Calculated properties

Calculations on a two-atom system of uncharged Au and Pb in free space (lowest electronic state found, relative to the separate atoms) with scalar-relativistic PBE0 (remark: not checked against measurements; lacks spin-orbit coupling, which matters here) yield an interaction energy (1.2 Å apart) of 168.1 eV, an interaction energy (1.3 Å apart) of 109.9 eV, an interaction energy (1.4 Å apart) of 71.15 eV, an interaction energy (1.5 Å apart) of 45.90 eV, an interaction energy (1.6 Å apart) of 28.78 eV and an interaction energy (1.8 Å apart) of 10.16 eV.
With scalar-relativistic CCSD(T), we obtain for a two-atom system of uncharged Na and Nb in free space (lowest electronic state found, relative to the separate atoms) (remark: not checked against measurements) an interaction energy (1.2 Å apart) of 38.34 eV, an interaction energy (1.3 Å apart) of 25.40 eV, an interaction energy (1.4 Å apart) of 16.82 eV and an interaction energy (1.5 Å apart) of 11.19 eV.
With scalar-relativistic LDA, we obtain for a two-atom system of uncharged Ta and Os in free space (lowest electronic state found, relative to the separate atoms) (remark: not checked against measurements) an interaction energy (1 Å apart) of 264.3 eV.
With scalar-relativistic r2SCAN, we obtain for a two-atom system of uncharged N and Fe in free space (lowest electronic state found, relative to the separate atoms) (remark: not checked against measurements) an interaction energy (0.4 Å apart) of 746.3 eV, an interaction energy (0.45 Å apart) of 537.7 eV, an interaction energy (0.5 Å apart) of 385.7 eV, an interaction energy (0.6 Å apart) of 195.1 eV, an interaction energy (0.7 Å apart) of 100.6 eV and an interaction energy (0.8 Å apart) of 53.15 eV.
With scalar-relativistic CCSD(T), we obtain for a two-atom system of uncharged Cr and Rh in free space (lowest electronic state found, relative to the separate atoms) (remark: not checked against measurements) an interaction energy (0.3 Å apart) of 7153.4 eV, an interaction energy (0.35 Å apart) of 4791.5 eV, an interaction energy (0.4 Å apart) of 3343.6 eV, an interaction energy (0.45 Å apart) of 2397.2 eV, an interaction energy (0.5 Å apart) of 1762.0 eV and an interaction energy (0.6 Å apart) of 987.4 eV.
With scalar-relativistic ωB97M-V, we obtain for a two-atom system of uncharged Sr and Sb in free space (lowest electronic state found, relative to the separate atoms) (remark: not checked against measurements) an interaction energy (0.7 Å apart) of 982.0 eV, an interaction energy (0.8 Å apart) of 593.8 eV, an interaction energy (0.9 Å apart) of 371.2 eV, an interaction energy (1 Å apart) of 242.3 eV, an interaction energy (1.1 Å apart) of 163.6 eV and an interaction energy (1.2 Å apart) of 112.8 eV.
Calculations on a two-atom system of uncharged Ga and Nb in free space (lowest electronic state found, relative to the separate atoms) with scalar-relativistic CCSD(T) (remark: not checked against measurements) yield an interaction energy (0.45 Å apart) of 2707.0 eV, an interaction energy (0.5 Å apart) of 1997.6 eV, an interaction energy (0.6 Å apart) of 1074.6 eV, an interaction energy (0.7 Å apart) of 594.3 eV, an interaction energy (0.8 Å apart) of 351.9 eV and an interaction energy (0.9 Å apart) of 219.4 eV.
Calculations on an isolated pair of neutral O and Lu atoms (lowest electronic state found, relative to the separate atoms) with scalar-relativistic PBE0 (remark: not checked against measurements) yield an interaction energy (0.2 Å apart) of 8988.5 eV, an interaction energy (0.25 Å apart) of 5474.7 eV, an interaction energy (0.3 Å apart) of 3552.6 eV, an interaction energy (0.35 Å apart) of 2374.4 eV, an interaction energy (0.4 Å apart) of 1628.3 eV and an interaction energy (0.45 Å apart) of 1148.8 eV.
Calculations on a two-atom system of uncharged V and Sr in free space (lowest electronic state found, relative to the separate atoms) with scalar-relativistic CCSD(T) (remark: not checked against measurements) yield an interaction energy (0.35 Å apart) of 4148.3 eV, an interaction energy (0.4 Å apart) of 2841.0 eV, an interaction energy (0.45 Å apart) of 2018.4 eV, an interaction energy (0.5 Å apart) of 1484.8 eV, an interaction energy (0.6 Å apart) of 857.0 eV and an interaction energy (0.7 Å apart) of 516.9 eV.
Calculations on a two-atom system of uncharged O and F in free space (lowest electronic state found, relative to the separate atoms) with scalar-relativistic r2SCAN (remark: not checked against measurements) yield an interaction energy (0.3 Å apart) of 770.3 eV, an interaction energy (0.35 Å apart) of 534.4 eV, an interaction energy (0.4 Å apart) of 374.1 eV, an interaction energy (0.45 Å apart) of 263.9 eV, an interaction energy (0.5 Å apart) of 186.9 eV and an interaction energy (0.6 Å apart) of 94.54 eV.
With scalar-relativistic PBE0, we obtain for an isolated pair of neutral Mg and Hf atoms (lowest electronic state found, relative to the separate atoms) (remark: not checked against measurements) an interaction energy (0.6 Å apart) of 681.4 eV, an interaction energy (0.7 Å apart) of 393.6 eV and an interaction energy (0.8 Å apart) of 243.5 eV.
Calculations on a two-atom system of uncharged Li and Ta in free space (lowest electronic state found, relative to the separate atoms) with scalar-relativistic CCSD(T) (remark: not checked against measurements; lacks spin-orbit coupling, which matters here) yield an interaction energy (2.2 Å apart) of -0.613 eV.